First-principles data

Task: estimate the ωB97M-V/C-PCM//B3LYP-D4 with no outer waters result for the aqueous equilibrium [Fe(C2O4)2(H2O)2]⁻ + C2O4²⁻ ⇌ [Fe(C2O4)3]³⁻ + 2 H2O (ligand, in any protonation state: oxalate) (remark: the same calculation in ωB97M-V/SMD missed its lab check).
Answer: common logarithm of the equilibrium binding constant at 25 °C 20.4

Task: estimate the r²SCAN-D4/SMD//B3LYP-D4 with no outer waters result for the aqueous equilibrium [Zn(H2PO4)(H2O)5]⁺ + H2PO4⁻ ⇌ [Zn(H2PO4)2(H2O)3] + 2 H2O (ligand, in any protonation state: phosphate) (remark: the same calculation in ωB97M-V/SMD missed its lab check; the method's mean absolute error on like measurements is 8.8 log units).
Answer: common logarithm of the equilibrium binding constant at 25 °C 5.8

Task: estimate the PBE0-D3(BJ)/SMD//B3LYP-D4 with no outer waters result for [Ga(H$_{2}$O)$_{6}$]³⁺(aq) + C$_{4}$H$_{4}$NO$_{2}$⁻(aq) ⇌ [Ga(C$_{4}$H$_{5}$NO$_{2}$)(OH)(H$_{2}$O)$_{4}$]²⁺(aq) + H$_{2}$O (ligand, in any protonation state: succinimidate) (remark: the same calculation in ωB97M-V/SMD missed its lab check; the method's mean absolute error on like measurements is 8.8 log units).
Answer: common logarithm of the equilibrium binding constant at 25 °C 15.7

Task: estimate the r²SCAN-D4/SMD//B3LYP-D4 with 12 explicit outer waters result for [Ru(H$_{2}$O)$_{6}$]³⁺(aq) + C$_{6}$H$_{5}$O⁻(aq) ⇌ [Ru(C$_{6}$H$_{5}$O)(H$_{2}$O)$_{5}$]²⁺(aq) + H$_{2}$O (ligand, in any protonation state: phenolate) (remark: the same calculation in ωB97M-V/SMD missed its lab check; the method's mean absolute error on like measurements is 1.9 log units).
Answer: common logarithm of the equilibrium binding constant at 25 °C 9.3